The etch step (*O)3Si(OH) + H3PO4(g) → (*O)2Si(OH)(OPO(OH)2) + *OH (H3PO4 breaking the Si-O back bond) on α-cristobalite SiO2(101) with 4.9 single silanols per nm² (1.63 nm² cell) was studied in transition-state theory on HSE06-D3(BJ)//r2SCAN+rVV10 (remark: r2SCAN+rVV10 missed its lab check on barriers), where its log10 of the elementary-step rate per free surface site in s⁻¹ from the gas at p = 1 Torr and T = 250 °C equals -1.2, its log10 of the elementary-step rate per free surface site in s⁻¹ from the gas at p = 1 Torr and T = 600 °C equals -1.0, its log10 of the rate constant in s⁻¹ for reaction from the adsorbed state at 25 °C equals -10.4, its log10 of the rate constant in s⁻¹ for reaction from the adsorbed state at 250 °C equals -0.7 and its log10 of the rate constant in s⁻¹ for reaction from the adsorbed state at 600 °C equals 4.4.